Calculated properties

| Crystal | System | Functional | Remark | ΔE_pass relative to F₂ molecules, E_F at mid-gap of a-HfO₂ (negative = exothermic) [eV] | Reaction energy for passivating the defect with HF and liberating 1/2 H₂, Fermi level at the middle of the amorphous HfO₂ band gap (exothermic negative) [eV] |
|---|---|---|---|---|---|
| oxygen vacancy with incorporated fluorine near the interface between amorphous HfO₂ and the amorphous SiO₂ beneath it | 1.5 Å into the amorphous SiO2 from interface 1 | HSE | one site in one model; not checked against measurements | -4.85 | -1.94 |